DFT results

[PBEsol] monoclinic CaSe2O5 (C2/c): formation energy = -1.52 eV/atom
[PBEsol] tetragonal Sn5As4P (I4/mmm): formation energy = -0.08 eV/atom
[LDA] MgHg2ZnSe4 (I-42m): formation energy = -0.56 eV/atom
[WC] tetragonal Cu4Pd5 (I4/mmm) (remark: doubtful: it includes the strain energy of another functional's geometry): formation energy = -0.06 eV/atom
[HSE06] trigonal MgKSbCl6 (P312): formation energy = -1.55 eV/atom
[r2SCAN] tetragonal Ga7MgBa2 (P-4m2): formation energy = -0.48 eV/atom
[LDA] hexagonal CaBSi (P-6m2): formation energy = -0.42 eV/atom
[GAM] orthorhombic InSc2Y3N6 (Cmmm) (remark: doubtful: it includes the strain energy of another functional's geometry): formation energy = -0.79 eV/atom
[rMS-RPBEl] rhombohedral HfScN2 (R-3m) (remark: doubtful: it includes the strain energy of another functional's geometry): formation energy = -1.78 eV/atom
[HSE06] tetragonal Ni4TiP2 (P42/mnm) (remark: doubtful: it includes the strain energy of another functional's geometry): formation energy = -0.72 eV/atom
[BEEF-vdW] hexagonal In5AlMn6Zr (P-6m2) (remark: doubtful: it includes the strain energy of another functional's geometry): formation energy = 0.06 eV/atom
[r2SCAN+D3(BJ)] pseudobrookite-type TiSc2O5: formation energy = -3.69 eV/atom